DFT results

crystal, space group, theory, remark, E_f [eV/atom]
BaSc₂Zr, P6̄m2, PBE, -, 0.3
ordered Na₀.₅K₀.₅Ta₀.₅Nb₀.₅O₃, R3, LDA, -, -2.9
Ta₂VRu₃Si₃, Amm2, PBEsol, -, -0.6
BaTaNb₂O₆, Cm, LDA, -, -2.7
InGa₂As₃, P6₃mc, revPBE, doubtful: it includes the strain energy of another functional's geometry, -0.3
ordered Sr₀.₅Ca₀.₅ZrO₃, I4̄2m, LDA, doubtful: it includes the strain energy of another functional's geometry, -3.7
ordered Rb₀.₅Li₀.₅TaO₃, R3m, PBE, -, -2.6
Ba2SnPbO6, P4/mmm, MACE-MPA-0 (machine-learned potential), -, -2.1
PrVO₂S, P4/mmm, PBE, -, -2.2
Mg₂PCl, R3m, PBE, -, -0.9
ZrTi₂SiO₈, P1̄, PBE, -, -2.9
AuNi₃Sn₄, Pmma, r2SCAN, -, -0.2